Al3BAsP3 [Cm, no. 8]; r2SCAN; volume per atom: 19 Å3/atom
Hf11WO3 [P1, no. 1], close pair; HSE06 (remark: doubtful: it includes the strain energy of another functional's geometry); energy change ΔE on forming the pair from isolated defects: -0.639 eV
In2Al2PSb3 [P-4m2, no. 115], P-site As, 1 in 4; r2SCAN; lattice parameter a: 4.396 Å; lattice parameter c: 12.44 Å; mean distance between the dopant and its 4 nearest neighbours: 2.673 Å; atomic volume change ΔΩ/Ω0: 0.641 %
CdZn4O5 [I-4m2, no. 119], Zn-site Hg (site 1 of 2), 1 in 20; r2SCAN; lattice parameter a: 3.292 Å; lattice parameter c: 23.58 Å; mean distance between the dopant and its 4 nearest neighbours: 2.242 Å; atomic volume change ΔΩ/Ω0: 1.587 %